NiGe in Pnma, slip by [001] on (010), between atomic planes 1.72 Å apart, axes b < a < c / DFT (r2SCAN) (remark: not checked against measurements) / unstable stacking fault energy (relaxed only along the normal) 1672 mJ/m² / fraction of the slip at the energy's maximum (relaxed only along the normal) 0.4 / greatest restoring stress (relaxed only along the normal) 16.39 GPa
Hf in P63/mmc, slip by 1/3[-12-10] on (10-10), under 2% compressive biaxial strain in the plane / PBEsol on r2SCAN geometries (remark: not checked against measurements) / unstable stacking fault energy (relaxed only along the normal) 231 mJ/m²
GaP (gallium monophosphide) in F-43m, shear displacement of 1/2[1-10] across the (111) slip plane, shuffle set, 3% compressive strain normal to the slip plane, including work against the constant normal stress / HSE06 on r2SCAN geometries (remark: not checked against measurements) / unstable stacking fault energy (also relaxed sideways) 1423 mJ/m²
GaN (gallium mononitride) in P63mc, shear displacement of 1/3[-12-10] across the (10-10) slip plane, n-type with n = 2×10²⁰ /cm³, glide between planes spaced 1.84 Å / LDA on r2SCAN geometries (remark: not checked against measurements) / unstable stacking fault energy (relaxed only along the normal) 2484 mJ/m²
NiAl (nickel monoaluminide) in Pm-3m, [001](110) slip / LDA on r2SCAN geometries (remark: not checked against measurements) / unstable stacking fault energy (also relaxed sideways) 776 mJ/m²
HfSi2 in Cmcm, slip by [100] on (001), between atomic planes 1.82 Å apart, axes c < a < b / PBEsol on r2SCAN geometries (remark: not checked against measurements) / unstable stacking fault energy (also relaxed sideways) 1390 mJ/m²
SiC (carborundum) in P63mc, shear displacement of 1/3[2-1-10] across the (0001) slip plane, 4H polytype, shuffle set / HSE06 on r2SCAN geometries (remark: not checked against measurements) / unstable stacking fault energy (relaxed only along the normal) 4357 mJ/m²
Ge (germanium) in Fd-3m, shear displacement of 1/6[11-2] across the (111) slip plane, glide set, 3% normal extension of the slip plane, enthalpy-type fault energy at the fixed normal stress this strain produces / HSE06 on r2SCAN geometries (remark: not checked against measurements; the cell has little or no gap) / unstable stacking fault energy (relaxed only along the normal) 1567 mJ/m² / fault energy after the whole slip (relaxed only along the normal) 49.7 mJ/m²
Ru (elemental ruthenium) in P63/mmc, shear displacement of 1/3[1-100] across the (0001) slip plane, stretched by 3% perpendicular to the plane, with the work term for that constant stress included / RPBE on r2SCAN geometries (remark: not checked against measurements) / unstable stacking fault energy (relaxed only along the normal) 683 mJ/m² / fault energy after the whole slip (relaxed only along the normal) 433 mJ/m²
CdTe (cadmium(II) telluride) in F-43m, shear displacement of 1/2[1-10] across the (111) slip plane, shuffle set, free-hole concentration of 10×10²⁰ cm⁻³ / PBEsol on r2SCAN geometries (remark: not checked against measurements) / unstable stacking fault energy (relaxed only along the normal) 430 mJ/m²
C (carbon) in Fd-3m, shear displacement of 1/2[1-10] across the (111) slip plane, shuffle-type slip, 10×10²⁰ e⁻/cm³ of free carriers / LDA on r2SCAN geometries (remark: not checked against measurements) / unstable stacking fault energy (also relaxed sideways) 7698 mJ/m²
Rh in Fm-3m, slip by 1/6[11-2] on (111), beside an intrinsic fault, as in twinning / PBEsol on r2SCAN geometries (remark: not checked against measurements) / unstable stacking fault energy (relaxed only along the normal, relative to the perfect crystal) 669 mJ/m² / fault energy after the whole slip (relaxed only along the normal, relative to the perfect crystal) 212 mJ/m²
BN (boron nitride) in P63mc, shear displacement of 1/3[2-1-10] across the (0001) slip plane, shuffle-type slip plane / LDA on r2SCAN geometries (remark: not checked against measurements) / unstable stacking fault energy (also relaxed sideways) 7027 mJ/m²
GaNi3 in Pm-3m, shear displacement of 1/2[1-10] across the (111) slip plane, glide plane in the 2.04 Å interlayer gap / DFT (r2SCAN) (remark: not checked against measurements) / unstable stacking fault energy (also relaxed sideways) 467 mJ/m² / fraction of the slip at the energy's maximum (also relaxed sideways) 0.72
Ti (titanium) in P63/mmc, shear displacement of 1/3[-12-10] across the (10-10) slip plane, ε_xx = ε_yy = +2%, with x and y in the plane / DFT (r2SCAN) (remark: not checked against measurements; this method probably overstates the magnetism) / unstable stacking fault energy (also relaxed sideways) 359 mJ/m² / fraction of the slip at the energy's maximum (also relaxed sideways) 0.4
Pd (palladium) in Fm-3m, shear displacement of 1/2[1-10] across the (111) slip plane / RPBE on r2SCAN geometries (remark: not checked against measurements) / unstable stacking fault energy (relaxed only along the normal) 431 mJ/m²
ZnSe (zinc monoselenide) in F-43m, shear displacement of 1/6[11-2] across the (111) slip plane, glide-set plane / HSE06 on r2SCAN geometries (remark: not checked against measurements) / unstable stacking fault energy (relaxed only along the normal) 708 mJ/m² / fault energy after the whole slip (relaxed only along the normal) 11.9 mJ/m²
SnAg3 in Pmmn, [010](201) slip, interplanar spacing at the slip plane 1.70 Å, lattice parameters b < c < a / DFT (r2SCAN) (remark: not checked against measurements) / unstable stacking fault energy (relaxed only along the normal) 728 mJ/m² / fraction of the slip at the energy's maximum (relaxed only along the normal) 0.5 / greatest restoring stress (relaxed only along the normal) 5.45 GPa
TiAl (titanium monoaluminide) in P4/mmm, shear displacement of 1/2[1-10] across the (111) slip plane, stretched by 3% perpendicular to the plane, with the work term for that constant stress included / DFT (r2SCAN) (remark: not checked against measurements; a lower, probably false magnetic state was set aside) / unstable stacking fault energy (also relaxed sideways) 546 mJ/m² / fraction of the slip at the energy's maximum (also relaxed sideways) 0.34
AlSb (aluminium antimonide) in F-43m, shear displacement of 1/2[1-10] across the (111) slip plane, glide-set plane / DFT (r2SCAN) (remark: not checked against measurements) / unstable stacking fault energy (relaxed only along the normal) 3011 mJ/m² / fraction of the slip at the energy's maximum (relaxed only along the normal) 0.5 / greatest restoring stress (relaxed only along the normal) 26.61 GPa
PtGe (platinum monogermanide) in Pnma, [010](101) slip, slip between adjacent atomic layers 1.60 Å apart, cell setting with b < a < c / RPBE on r2SCAN geometries (remark: not checked against measurements) / unstable stacking fault energy (also relaxed sideways) 424 mJ/m²
PtCu3 in Pm-3m, shear displacement of 1/2[1-10] across the (111) slip plane, glide plane in the 2.13 Å interlayer gap / DFT (r2SCAN) (remark: not checked against measurements) / unstable stacking fault energy (also relaxed sideways) 312 mJ/m² / fraction of the slip at the energy's maximum (also relaxed sideways) 0.72
GaSb (gallium(III) antimonide) in F-43m, shear displacement of 1/2[1-10] across the (111) slip plane, shuffle plane, 2% in-plane biaxial compression / LDA on r2SCAN geometries (remark: not checked against measurements) / unstable stacking fault energy (also relaxed sideways) 740 mJ/m²
HfN (hafnium(III) nitride) in Fm-3m, shear displacement of 1/2[1-10] across the (111) slip plane / PBEsol on r2SCAN geometries (remark: not checked against measurements) / unstable stacking fault energy (also relaxed sideways) 1562 mJ/m²
InAs in F-43m, slip by 1/2[1-10] on (111), in the glide set / LDA on r2SCAN geometries (remark: not checked against measurements) / unstable stacking fault energy (relaxed only along the normal) 2819 mJ/m²
HfC in Fm-3m, slip by 1/6[-1-12] on (111) / LDA on r2SCAN geometries (remark: not checked against measurements; this path leads to another fault) / unstable stacking fault energy (also relaxed sideways) 3006 mJ/m²
ZnTe (zinc telluride) in F-43m, shear displacement of 1/2[1-10] across the (111) slip plane, shuffle-type slip, 10×10²⁰ e⁻/cm³ of free carriers / PBEsol on r2SCAN geometries (remark: not checked against measurements) / unstable stacking fault energy (also relaxed sideways) 356 mJ/m²
AlAs (aluminium arsenide) in F-43m, shear displacement of 1/2[1-10] across the (111) slip plane, shuffle set, 3% tensile strain normal to the slip plane, including work against the constant normal stress / LDA on r2SCAN geometries (remark: not checked against measurements) / unstable stacking fault energy (relaxed only along the normal) 1076 mJ/m²
GaAs (gallium monoarsenide) in F-43m, shear displacement of 1/6[11-2] across the (111) slip plane, slip between the narrowly spaced planes (glide set), biaxial in-plane strain of −2% / HSE06 on r2SCAN geometries (remark: not checked against measurements) / unstable stacking fault energy (relaxed only along the normal) 1443 mJ/m² / fault energy after the whole slip (relaxed only along the normal) 29.0 mJ/m²
CdS in P63mc, slip by 1/3[1-100] on (0001), in the glide set, under 2% tensile biaxial strain in the plane / DFT (r2SCAN) (remark: not checked against measurements) / unstable stacking fault energy (relaxed only along the normal) 584 mJ/m² / fraction of the slip at the energy's maximum (relaxed only along the normal) 0.5 / greatest restoring stress (relaxed only along the normal) 7.86 GPa / fault energy after the whole slip (relaxed only along the normal) 21.5 mJ/m²
MgO (magnesium monoxide) in Fm-3m, shear displacement of 1/2[1-10] across the (110) slip plane, stretched by 3% perpendicular to the plane, with the work term for that constant stress included / LDA on r2SCAN geometries (remark: not checked against measurements) / unstable stacking fault energy (relaxed only along the normal) 839 mJ/m²
InSb (indium monoantimonide) in F-43m, shear displacement of 1/2[1-10] across the (111) slip plane, shuffle set, 3% tensile strain normal to the slip plane, including work against the constant normal stress / PBEsol on r2SCAN geometries (remark: not checked against measurements) / unstable stacking fault energy (also relaxed sideways) 585 mJ/m²